First-principles data

| Compound | System | Theory | Remark | ΔQ in the one-dimensional configuration coordinate diagram (0/-1) [amu^½ Å] | Largest single-atom relaxation between charge states 0 and -1 [Å] |
|---|---|---|---|---|---|
| m-HfO2 | (F_O–Lu_Hf) defect complex, oxygen site having 3 hafnium neighbours, mean distance 2.08 Å, excess of spin-up over spin-down worth 0 μB at charge 0 and 1 μB at charge -1 | HSE | depends on the cell's size | 2.33 | 0.19 |